{"compound": "rhombohedral CuRh₂Sr₃", "space_group": "R3̄c", "system": "neutral native rhodium interstitial, supercell of 24 atoms", "method": "DFT (PBEsol)", "density of states within about 0.4 eV of the Fermi energy [states/eV per atom]": 0.756}
{"compound": "hexagonal Al₂FeZr₆", "space_group": "P6̄2m", "system": "neutral aluminum monovacancy, supercell of 27 atoms", "method": "AM05", "density of states within about 0.4 eV of the Fermi energy [states/eV per atom]": 1.177}
{"compound": "Ta4NbCN4", "space_group": "P3m1", "system": "neutral Ta vacancy (site 2 of 4), 40-atom cell", "method": "r2SCAN meta-GGA", "density of states within about 0.4 eV of the Fermi energy [states/eV per atom]": 0.327}
{"compound": "rhombohedral ordered YAs₀.₅Sb₀.₅", "space_group": "R3̄m", "system": "yttrium-site lead, 1 out of 14", "method": "HSE06 hybrid DFT", "density of states within about 0.4 eV of the Fermi energy [states/eV per atom]": 0.173}